Formula; Case; Functional; Remark; Quadrupole coupling constant C_Q of ¹¹⁵In [MHz]
amorphous-phase InGaZnO4; "In atom (bonded to 5 O; 3.27 Å from the defect) at interstitial H (charge -1; as a hydroxyl; nearest metals Ga at 2.3 Å, In at 2.8 Å, In at 2.9 Å, In at 3.2 Å and In at 3.3 Å)"; LAK on r2SCAN geometries; "such values missed their lab check, which had only other elements; a learned potential made the glass; it may ionize in a larger cell; metals trap two of the electrons, and in HSE06 such forms are almost never as stable as charge +1"; 191